amorphous InGaZnO4 quenched at 270 K/ps, Zn atom (with a share of the trapped electrons; neighbours O at 2.13, 2.15, 2.17 and 2.18 Å; nearest metal In at 2.64 Å; 2.59 Å from the defect) at interstitial H (charge -1; as a hydroxyl; nearest metals Ga at 2.5 Å, Ga at 2.6 Å, Zn at 2.6 Å, Ga at 2.8 Å and Zn at 2.9 Å) / LAK on r2SCAN geometries (remark: such values missed their lab check; a learned potential made the glass; it may ionize in a larger cell; metals trap two of the electrons, and in HSE06 such forms are almost never as stable as charge +1) / ⁶⁷Zn quadrupolar coupling constant C_Q 17.0 MHz / asymmetry parameter of the nuclear quadrupole interaction 0.60